First-principles data

r2SCAN predicts that a Zn atom (with a share of the trapped electrons; neighbours O at 1.88 and 1.95 Å; nearest metal Zn at 2.44 Å; 2.88 Å from the defect) at an O vacancy holding one H (charge -1; as H on metal; the missing O was bonded to 4 Zn; nearest metals Zn at 1.8 Å, Zn at 1.8 Å, Zn at 2.0 Å, Zn at 2.1 Å and Zn at 2.9 Å) in amorphous indium zinc oxide with an atomic In:Zn ratio of 1:2 (remark: a learned potential made the glass; it may ionize in a larger cell; metals trap two of the electrons, and in HSE06 such forms are almost never as stable as charge +1) has a gain of s electrons in the atom's sphere (relative to the same atom without the defect) of 0.19.
r2SCAN predicts that a Ga atom (with a share of the trapped electrons; neighbours O at 1.85, 1.95 and 1.95 Å; nearest metal Ga at 2.46 Å; 6.24 Å from the defect) at interstitial H (charge -1; as a hydroxyl; nearest metals In at 2.7 Å, In at 2.9 Å, Ga at 3.1 Å, Ga at 3.2 Å and In at 3.2 Å) in amorphous phase of In-Ga-Zn-O with 1:2:1 cation stoichiometry (remark: a learned potential made the glass; metals trap two of the electrons, and in HSE06 such forms are almost never as stable as charge +1; includes a lasting rearrangement of the glass) has a gain of s electrons in the atom's sphere (relative to the same atom without the defect) of 0.10.
r2SCAN gives a Ga atom (with a share of the trapped electrons; neighbours O at 1.87, 1.92 and 1.94 Å; nearest metal Ga at 2.46 Å; 4.96 Å from the defect) at interstitial H (charge -1; as a hydroxyl; nearest metals Zn at 2.4 Å, Zn at 2.5 Å, Ga at 2.6 Å, Ga at 2.8 Å and Zn at 3.0 Å) in amorphous gallium zinc oxide with an atomic Ga:Zn ratio of 1:1 (remark: a learned potential made the glass; metals trap two of the electrons; includes a lasting rearrangement of the glass) a gain of s electrons in the atom's sphere (relative to the same atom without the defect) of 0.09.